Simulation summary

(100)-oriented Au$_2$PdSn surface in I$\bar{4}$m2, 8.2 Å thin film by r²SCAN -> surface energy 0.9 J/m2
AlAu$_2$Ga$_3$Ti$_2$ in Fmmm by MS0 -> theoretical band gap 0.0 eV
In6GaSn2 in C2/m by GGA-PBEsol -> energy of formation 0.0 eV/atom
ThCl$_4$ (thorium tetrachloride) in I4$_1$/a, (100) surface, 9.7 Å thin film by r²SCAN+D4 -> electron affinity 4.3 eV
As$_2$Ni$_4$SbSr in P4/mmm, O$_{\mathrm{i}}$[0] defect, periodic cell with 32 atoms by vdW-DF-cx -> density of states within about 0.4 eV of the Fermi level 0.718 states/eV per atom
BaGePd$_2$ in P6$_3$/mmc by GGA-PBEsol (remark: without LO-TO splitting) -> top optical phonon 207 cm-1
Ir$_7$Mn in I4/mmm, Va$_{\mathrm{Mn}}$[0] defect, Ir-rich limit, 32-atom supercell by GGA-PBEsol -> defect formation energy 1.8 eV
BaIrGe in P213 by PET-MAD-S 1.6 (machine-learned potential) -> shear modulus (Hill average) 23.51 GPa, Young's modulus (Hill average) 64.17 GPa, elastic constant C11 105.1 GPa, elastic constant C12 66.10 GPa, elastic constant C44 26.62 GPa, Poisson's ratio (Hill average) 0.365
Au$_2$Mg$_3$Zn$_4$ in C2/m, Li$_{\mathrm{Zn}}$ defect (next to 2 Au, 6 Mg and 2 Zn), 1/16 substitution by HSE -> density of states within about 0.4 eV of the Fermi level 0.260 states/eV per atom
AlAs$_2$In$_5$Sb$_4$ in Pm by HSE -> theoretical widest gap near the Fermi level 0.370 eV, theoretical gap between filled and empty levels 0.370 eV
Co$_3$Cr in P6$_3$/mmc, Co$_{\mathrm{Cr}}$[0] defect, periodic cell with 24 atoms by r²SCAN (remark: doubtful) -> density of states within about 0.4 eV of the Fermi level 0.781 states/eV per atom, spin polarisation near the Fermi level -60.23 %, net spin moment of the cell 13.13 μB, largest spin moment on one atom 3.015 μB
C$_8$Co$_3$RuSc$_4$ in I$\bar{4}$2m by r²SCAN+rVV10 -> energy of formation -0.4 eV/atom
1T-hafnium ditelluride in P$\bar{3}$m1, Sn$_{\mathrm{Te}}$ defect, 1/18 substitution by r²SCAN+D3(BJ) -> density of states within about 0.4 eV of the Fermi level 0.304 states/eV per atom
(001)-oriented AsCdNa surface in Pnma, 8.0 Å thin film by PBEsol+D3(BJ) -> ionization energy 3.2 eV
TiV$_3$ in Cmcm by vdW-DF-cx -> theoretical band gap 0.0 eV
(100)-oriented Mo$_5$Ta$_3$ surface in I4mm, 9.0 Å thin film by r²SCAN -> mean distance to the nearest neighbour 2.675 Å, distance between the film's outermost nuclei 6.864 Å, shortest distance between two atoms 2.636 Å
SrPtZn in P-6m2 by r²SCAN-L -> theoretical band gap 0.0 eV
LiN$_{12}$Na$_2$Nb$_3$Sc$_6$ in Fmm2 by HSE -> density 4.728 g/cm³, mean distance to the nearest neighbour 2.071 Å, lattice constant a 6.308 Å, lattice constant b 9.036 Å, lattice constant c 18.96 Å, mean distance from Li to its 6 nearest neighbours 2.271 Å
TiNb6Ga in Amm2, Al substituting for Ga, 1 in 4 by PET-MAD-S 1.6 (machine-learned potential) -> substitution energy 0.1 eV
(001)-oriented GeNiZr surface in P4/nmm, 12.8 Å thin film by PET-OMat-S (machine-learned potential) -> surface energy 1.2 J/m2
Se$_7$Ta$_2$TeW$_2$ in Pm, Nb$_{\mathrm{Ta}}$ defect (next to 6 Se), 25% Nb doping by r²SCAN+D3(BJ) -> density of states within about 0.4 eV of the Fermi level 0.424 states/eV per atom
Cr$_6$MoTi$_4$W in I4/mmm by r²SCAN (remark: doubtful: a missing or small moment may come from starting with too little spin, or none) -> bulk modulus 201 GPa
In$_3$Se in R$\bar{3}$m by r²SCAN+rVV10 -> density of states within about 0.4 eV of the Fermi level 0.361 states/eV per atom
Au$_5$ScY$_4$ in P4/mmm by HISS -> theoretical band gap 0.0 eV
Sc8SiAs3Te4 in R-3m, neutral Si-on-Te antisite (site 2 of 2), 32-atom cell, from the pure elements by r²SCAN -> defect formation energy 1.6 eV
Sc5Ga2Te in Fmmm, neutral Ga vacancy, 32-atom cell, from the pure elements by PET-OMAD-S (machine-learned potential) -> defect formation energy 2.4 eV
HgKSnTe$_4$Tl in I222 by GW (G0W0 from HSE06) -> theoretical band gap 1.7 eV
Sr$_2$CuO$_3$ (distrontium cuprate) in Immm, Ir$_{\mathrm{Sr}}$ defect, 1/10 substitution by HSE (remark: doubtful: the reference from which the result counts may be unsound) -> substitution energy 7.5 eV
In$_3$Te$_8$Y$_3$Zr in R$\bar{3}$m, As$_{\mathrm{Te}}$ defect (6-fold site), 6.25% As doping by HSE -> theoretical gap between filled and empty levels 0.000 eV
GaHSiSr in P3m1, Sn$_{\mathrm{Ga}}$ defect, 1/9 substitution by HSE (remark: doubtful: it includes the strain energy of another functional's geometry) -> substitution energy 1.6 eV
C$_2$LaLiO$_6$ in C2/c, Li$_{\mathrm{La}}$[0] defect, periodic cell with 40 atoms by DD-RSH-CAM -> theoretical widest gap near the Fermi level 5.462 eV, net spin moment of the cell 2 μB, largest spin moment on one atom 0.662 μB
AlAs$_7$Ga$_5$In in Cm, S$_{\mathrm{As}}$ defect (site 7 of 7), 1/21 substitution by r²SCAN -> theoretical widest gap near the Fermi level 0.808 eV, theoretical gap between filled and empty levels 0.000 eV